DFT results

According to GLLB-SC, tetragonal TiHfSr₂O₆ (space group No. 123) (under biaxial strain of +4.5% in the (110) plane) has an electron effective mass of 1.07 m_e.
At the DFT-PBE level, cubic SnTi₂BaO₆ (space group No. 225) shows an electron effective mass of 0.62 m_e.
At the DFT-PBE level, monoclinic CuNa₂F₄ (space group No. 14) (+1% [010] uniaxial strain) (remark: doubtful) shows an electron effective mass of 5.03 m_e.
At the DFT (r2SCAN) level, HfTiO4 (space group Pmn21) (at 10 GPa) (remark: doubtful) shows an electron effective mass of 1.51 m_e.